| crystal | symmetry | system | method | remark | enthalpy of solution at saturation [eV] | volume change of the host lattice [Å³ per solute atom] |
|---|---|---|---|---|---|---|
| Fe<sub>7</sub>C<sub>3</sub> | Pnma, no. 62 | dilute Bi impurity | r2SCAN | it replaces Fe | 4.90 | 16.5 |
| SrPdSn3 | I4mm | dilute Se solute | r2SCAN | it replaces Sn | 2.15 | -0.1 |